Simulation summary

| crystal | symmetry | case | theory | V/N [Å3/atom] |
|---|---|---|---|---|
| Ge₂HfSi₂Ti₃ | Pm | +1.5% uniaxial strain along [001] | r2SCAN meta-GGA | 16.0 |